Ta (tantalum metal) in Im-3m, no. 229, Sb randomly substituted for Ta, 12.0 per 100 lattice sites, atoms at rest, averaged over directions by PBEsol + Kubo-Greenwood → residual electrical resistivity 83.6 μΩ cm, specific residual resistivity of the defects ρ<sub>0</sub>/c 7.0 μΩ cm per % of sites
NiSi<sub>2</sub> (nickel disilicide) in Fm-3m, no. 225, Co randomly substituted for Ni, 2.9 per 100 lattice sites, or 9% of the Ni sites, atoms at rest, averaged over directions by r2SCAN + Kubo-Greenwood on PBEsol geometries (remark: over 15% unsure, as the sampled cells differ; the extrapolation to zero broadening is over 20% unsure; may be somewhat high, as the method gives the perfect crystal a resistivity too) → residual electrical resistivity 5.7 μΩ cm, specific residual resistivity of the defects ρ<sub>0</sub>/c 2.0 μΩ cm per % of sites
Cu (copper) in Fm-3m, no. 225, Mg randomly substituted for Cu, 12.0 per 100 lattice sites, atoms at rest, averaged over directions by LDA + Kubo-Greenwood on PBEsol geometries → residual electrical resistivity 6.0 μΩ cm, specific residual resistivity of the defects ρ<sub>0</sub>/c 0.50 μΩ cm per % of sites
NiAl (nickel monoaluminide) in Pm-3m, no. 221, V randomly substituted for Al, 11.8 per 100 lattice sites, or 24% of the Al sites, begun with parallel moments, atoms at rest, averaged over directions, two spin channels in parallel by LDA + Kubo-Greenwood on PBEsol geometries (remark: spin mixing could raise it) → residual electrical resistivity 119 μΩ cm, specific residual resistivity of the defects ρ<sub>0</sub>/c 10 μΩ cm per % of sites
amorphous solid Ru<sub>36</sub>Si<sub>24</sub>N<sub>40</sub>, melt-quenched, atoms at rest by PBEsol + Kubo-Greenwood (remark: the same calculation in r2SCAN missed its lab check on glasses; the true value may be far higher, owing to localization; glasses richer in Si come out far too low; some light atoms bonded to each other; its elements have begun to separate, so it may depend on the cell's size; quenched so fast that a real film may be bonded otherwise; not fully relaxed; a learned potential made the glass) → ρ<sub>0</sub> 383 μΩ cm
Mo (molybdenum) in Im-3m, no. 229, Nb randomly substituted for Mo, 6.0 per 100 lattice sites, atoms at rest, averaged over directions by r2SCAN + Kubo-Greenwood on PBEsol geometries → residual electrical resistivity 2.0 μΩ cm, specific residual resistivity of the defects ρ<sub>0</sub>/c 0.33 μΩ cm per % of sites
ZrAl in Cmcm, no. 63, chemical (antisite) disorder, long-range order parameter 0.00, where 1 is ordered and 0 random, atoms at rest, averaged over directions by PBEsol + Kubo-Greenwood (remark: not checked against measurements; the lattice partly rebuilt itself on relaxing; a cell changed shape, which a film might not allow) → residual electrical resistivity 175 μΩ cm
ZrN (zirconium mononitride) in Fm-3m, no. 225, Ru randomly substituted for Zr, 12.0 per 100 lattice sites, or 24% of the Zr sites, atoms at rest, averaged over directions by LDA + Kubo-Greenwood on PBEsol geometries (remark: the true value may be far higher, owing to localization) → residual electrical resistivity 344 μΩ cm, specific residual resistivity of the defects ρ<sub>0</sub>/c 29 μΩ cm per % of sites
Ru (ruthenium metal) in P6<sub>3</sub>/mmc, no. 194, Mn randomly substituted for Ru, 3.1 per 100 lattice sites, begun with parallel moments, atoms at rest, averaged over directions, two spin channels in parallel by r2SCAN + Kubo-Greenwood on PBEsol geometries (remark: spin mixing could raise it; functionals differ widely on it; some moments ended antiparallel, which may not be the lowest order; this functional tends to overestimate metals' moments) → residual electrical resistivity 7.2 μΩ cm, specific residual resistivity of the defects ρ<sub>0</sub>/c 2.3 μΩ cm per % of sites
Nb<sub>3</sub>Al (triniobium aluminide) in Pm-3n, no. 223, vacancies created by randomly removing Al atoms, 6.2 per 100 lattice sites, or 25% of the Al sites, atoms at rest, averaged over directions by PBEsol + Kubo-Greenwood (remark: the lattice partly rebuilt itself on relaxing; not fully relaxed) → residual electrical resistivity 81.8 μΩ cm, specific residual resistivity of the defects ρ<sub>0</sub>/c 13 μΩ cm per % of sites
Al<sub>3</sub>Sc (scandium trialuminide) in Pm-3m, no. 221, Ti randomly substituted for Sc, 12.0 per 100 lattice sites, or 48% of the Sc sites, atoms at rest, averaged over directions by PBEsol + Kubo-Greenwood (remark: the extrapolation to zero broadening is over 20% unsure) → residual electrical resistivity 15.9 μΩ cm, specific residual resistivity of the defects ρ<sub>0</sub>/c 1.3 μΩ cm per % of sites
Rh (rhodium metal) in Fm-3m, no. 225, Ag randomly substituted for Rh, 5.8 per 100 lattice sites, atoms at rest, averaged over directions by LDA + Kubo-Greenwood on PBEsol geometries → residual electrical resistivity 12.8 μΩ cm, specific residual resistivity of the defects ρ<sub>0</sub>/c 2.2 μΩ cm per % of sites
Al<sub>2</sub>Sc in Fd-3m, no. 227, vacancies created by randomly removing Al atoms, 5.9 per 100 lattice sites, or 9% of the Al sites, atoms at rest, averaged over directions by PBEsol + Kubo-Greenwood → residual electrical resistivity 79.9 μΩ cm, specific residual resistivity of the defects ρ<sub>0</sub>/c 14 μΩ cm per % of sites
TiSi<sub>2</sub> (titanium disilicide) in Fddd, no. 70, Cl randomly substituted for Si, 11.9 per 100 lattice sites, or 18% of the Si sites, atoms at rest, averaged over directions by r2SCAN + Kubo-Greenwood on PBEsol geometries → residual electrical resistivity 174 μΩ cm, specific residual resistivity of the defects ρ<sub>0</sub>/c 15 μΩ cm per % of sites
CuAl<sub>2</sub> (copper dialuminide) in I4/mcm, no. 140, Zn randomly substituted for Al, 6.2 per 100 lattice sites, or 9% of the Al sites, atoms at rest, averaged over directions by r2SCAN + Kubo-Greenwood on PBEsol geometries (remark: may be somewhat high, as the method gives the perfect crystal a resistivity too) → residual electrical resistivity 4.2 μΩ cm, specific residual resistivity of the defects ρ<sub>0</sub>/c 0.68 μΩ cm per % of sites
CoSi<sub>2</sub> (cobalt disilicide) in Fm-3m, no. 225, S randomly substituted for Si, 2.9 per 100 lattice sites, or 4% of the Si sites, atoms at rest, averaged over directions by r2SCAN + Kubo-Greenwood on PBEsol geometries (remark: the extrapolation to zero broadening is over 20% unsure) → residual electrical resistivity 9.7 μΩ cm, specific residual resistivity of the defects ρ<sub>0</sub>/c 3.3 μΩ cm per % of sites
WC (tungsten carbide) in P-6m2, no. 187, F randomly substituted for C, 2.9 per 100 lattice sites, or 6% of the C sites, atoms at rest, averaged over directions by LDA + Kubo-Greenwood on PBEsol geometries (remark: over 15% unsure, as the sampled cells differ; the extrapolation to zero broadening is over 20% unsure) → residual electrical resistivity 40.4 μΩ cm, specific residual resistivity of the defects ρ<sub>0</sub>/c 14 μΩ cm per % of sites
NiSi (nickel monosilicide) in Pnma, no. 62, Hf randomly substituted for Si, 12.0 per 100 lattice sites, or 24% of the Si sites, atoms at rest, averaged over directions by PBEsol + Kubo-Greenwood (remark: the lattice partly rebuilt itself on relaxing; a cell changed shape, which a film might not allow; not fully relaxed) → residual electrical resistivity 201 μΩ cm, specific residual resistivity of the defects ρ<sub>0</sub>/c 17 μΩ cm per % of sites
RuAl in Pm-3m, randomly placed Zn atoms on Ru sites, 11.8 per 100 lattice sites, or 24% of the Ru sites, atoms at rest, averaged over directions by r2SCAN + Kubo-Greenwood on PBEsol geometries → residual electrical resistivity 102 μΩ cm, specific residual resistivity of the defects ρ<sub>0</sub>/c 8.6 μΩ cm per % of sites
RhAl (rhodium aluminide) in Pm-3m, no. 221, Mg randomly substituted for Al, 11.8 per 100 lattice sites, or 24% of the Al sites, atoms at rest, averaged over directions by LDA + Kubo-Greenwood on PBEsol geometries (remark: over 15% unsure, as the sampled cells differ; the extrapolation to zero broadening is over 20% unsure) → residual electrical resistivity 5.8 μΩ cm, specific residual resistivity of the defects ρ<sub>0</sub>/c 0.49 μΩ cm per % of sites
Al in Fm-3m, randomly placed Ta atoms on Al sites, 2.9 per 100 lattice sites, atoms at rest, averaged over directions by PBEsol + Kubo-Greenwood → residual electrical resistivity 17.0 μΩ cm, specific residual resistivity of the defects ρ<sub>0</sub>/c 5.9 μΩ cm per % of sites
ZrSi<sub>2</sub> (zirconium disilicide) in Cmcm, no. 63, C randomly substituted for Si, 5.9 per 100 lattice sites, or 9% of the Si sites, atoms at rest, averaged over directions by PBEsol + Kubo-Greenwood → residual electrical resistivity 98.1 μΩ cm, specific residual resistivity of the defects ρ<sub>0</sub>/c 17 μΩ cm per % of sites
amorphous Ru36Mo24N40, melt-quenched, atoms at rest by PBEsol + Kubo-Greenwood (remark: the same calculation in r2SCAN missed its lab check on glasses; some light atoms bonded to each other; not fully relaxed; a learned potential made the glass) → ρ<sub>0</sub> 187 μΩ cm